Simulation summary

When neutral interstitial W in hexagonal WMo3S8 (P-6m2) (48-atom host supercell) is calculated with rVV10, the largest atomic shift in the host crystal is 0.245 angstrom.
When a neutral Si vacancy defect in trigonal zinc silicon nitride (ZnSiN2) (P3m1) (36-atom host supercell) is calculated with DFT (PBE), the largest atomic shift in the host crystal is 1.393 angstrom.
We ran PBE+D3(BJ) on neutral interstitial W in orthorhombic NbWMo2S8 (Pmm2) (24-atom host supercell) and found that its largest atomic shift in the host crystal is 3.009 angstrom.
When a neutral Xe interstitial in LaRu4P12 (Im-3) (34-atom cell) is calculated with r2SCAN meta-GGA, the largest atomic shift in the host crystal is 1.346 angstrom.
When a neutral O interstitial in L12 NbRu3 (Pm-3m) (32-atom host supercell) is calculated with DFT (PBE), the largest atomic shift in the host crystal is 0.181 angstrom.
When a neutral C interstitial in tetragonal cobalt disilicide (CoSi2) (I4/mmm) (-1.2% biaxial strain in the (001) plane, 24-atom supercell) is calculated with DFT (PBE), the largest atomic shift in the host crystal is 1.464 angstrom.
When a neutral F interstitial in tetragonal MoSiC2 (P-4m2) ((001) biaxial strain ε = +1% (indexed on the ordered crystal's axes), 32 atoms per cell) is calculated with DFT (PBE), the largest atomic shift in the host crystal is 0.188 angstrom.
When a neutral H interstitial in epsilon-dititanium nitride (P42/mnm) (24-atom host supercell) is calculated with DFT (PBE), the largest atomic shift in the host crystal is 0.022 angstrom.
We ran r2SCAN meta-GGA on a neutral Li interstitial in zinc-blende BeSe (F-43m) (32-atom cell) and found that its largest atomic shift in the host crystal is 0.133 angstrom.
When a neutral As interstitial in InGa2AsSb2 (P3m1) (24-atom cell) is calculated with DFT (PBEsol), the largest atomic shift in the host crystal is 1.478 angstrom.
When neutral interstitial Al in trigonal Ga5AlSb6 (P3m1) (36-atom host supercell) is calculated with r2SCAN meta-GGA, the largest atomic shift in the host crystal is 0.227 angstrom.
We ran PBE+D3(BJ) on neutral interstitial S in hexagonal NbMo3S8 (P-6m2) (36-atom host supercell) and found that its largest atomic shift in the host crystal is 1.554 angstrom.
We ran r2SCAN meta-GGA on a neutral H interstitial in tetragonal ZrOSe (P4/nmm) (24-atom host supercell) and found that its largest atomic shift in the host crystal is 0.141 angstrom.
We ran r2SCAN meta-GGA on neutral interstitial O in pyrochlore indium digermanate (44-atom host supercell) and found that its largest atomic shift in the host crystal is 0.934 angstrom.
We ran DFT (PBEsol) on neutral interstitial Nb in ilmenite-type lithium metaniobate (40-atom host supercell) (remark: doubtful: the result may have an error that comes from the set-up or the analysis) and found that its largest atomic shift in the host crystal is 1.969 angstrom.
We ran r2SCAN meta-GGA on neutral interstitial C in rhombohedral Zr2W2C3 (R3m) (28-atom host supercell) and found that its largest atomic shift in the host crystal is 0.129 angstrom.
When neutral interstitial C in monoclinic TaNb3V2C6 (C2/m) (36-atom host supercell) is calculated with DFT (PBEsol), the largest atomic shift in the host crystal is 0.522 angstrom.
We ran DFT (PBEsol) on a neutral Pd vacancy defect in rhombohedral Pd3Pb2S2 (R-3m) (28-atom host supercell) and found that its largest atomic shift in the host crystal is 0.351 angstrom.
When a neutral H interstitial in α-PbO2-type titanium(IV) oxide (24-atom host supercell) is calculated with DFT (PBE), the largest atomic shift in the host crystal is 0.259 angstrom.
When neutral interstitial Cd in tetragonal MgCdGe2As4 (I-4) (32-atom host supercell) is calculated with DFT (PBE), the largest atomic shift in the host crystal is 2.852 angstrom.
We ran DFT-LDA on neutral interstitial Br in tetragonal rubidium bromide (RbBr) (P4/mmm) (+1% biaxial strain in the (001) plane, 32-atom supercell) and found that its largest atomic shift in the host crystal is 0.839 angstrom.
We ran DFT (PBEsol) on a neutral H interstitial in copper (Cu) (27-atom host supercell) and found that its largest atomic shift in the host crystal is 0.040 angstrom.
We ran DFT (PBEsol) on a neutral H interstitial in Ge3N4 (P31c) (28-atom cell) and found that its largest atomic shift in the host crystal is 0.125 angstrom.
When a neutral Cu interstitial in tetragonal InGa2N3 (I-4m2) ((001) biaxial strain ε = +2% (indexed on the ordered crystal's axes), 30 atoms per cell) is calculated with DFT (PBEsol), the largest atomic shift in the host crystal is 0.136 angstrom.